Computed values

At the LDA level, cubic AgTaO3 (biaxially strained by +4.5% in the (001) plane) shows a mean electron effective mass of 0.32 electron masses.